Within MACE-MPA-0 (machine-learned potential), Pb2HfTiO6 [Pmm2] (-0.75% uniaxial deformation along [010]) is found to have an E(ε) − E(0) of 0.413 meV atom⁻¹ and a uniaxial stress (tension positive) of -1.251 GPa.
NbMo3As4 [Pm] (-1% (001) biaxial strain) was studied in PET-MAD-S 1.6 (machine-learned potential), where its E(ε) − E(0) equals 1.881 meV atom⁻¹ and its mean in-plane stress σ_∥ (positive = tensile) equals -1.803 GPa.
Within DFT (PBEsol), KSrZrNbO6 [P4/nmm] (+2.25% biaxial strain in the (001) plane, other dimensions held) is found to have an E(ε) − E(0) of 16.91 meV atom⁻¹ and a mean in-plane stress σ_∥ (positive = tensile) of 8.743 GPa.
Within EAM (force field), FeCo2 [P-6m2] (biaxially strained by +2.4% in the (0001) plane, cell otherwise fixed) is found to have an E(ε) − E(0) of 14.00 meV atom⁻¹ and a mean in-plane stress σ_∥ (positive = tensile) of 7.838 GPa.
Within MACE-MPA-0 (machine-learned potential), PtPdNi2Ge4 [Pm] (biaxially strained by +2.25% in the (001) plane, cell otherwise fixed) is found to have an E(ε) − E(0) of 13.07 meV atom⁻¹ and a mean in-plane stress σ_∥ (positive = tensile) of 5.740 GPa.
TaW6 [I4/mmm] (biaxially strained by +1.5% in the (001) plane, cell otherwise fixed) was studied in EAM (force field), where its E(ε) − E(0) equals 14.54 meV atom⁻¹ and its mean in-plane stress σ_∥ (positive = tensile) equals 9.297 GPa.
lead metavanadate [C2/m] (+1% (001) biaxial strain) was studied in rev-vdW-DF2, where its E(ε) − E(0) equals 0.974 meV atom⁻¹ and its mean in-plane stress σ_∥ (positive = tensile) equals 1.359 GPa.
Within MACE-MPA-0 (machine-learned potential), Mn2GaAl2Ge [P4mm] (biaxially strained by +1.6% in the (001) plane, cell otherwise fixed) is found to have an E(ε) − E(0) of 4.347 meV atom⁻¹ and a mean in-plane stress σ_∥ (positive = tensile) of 2.792 GPa.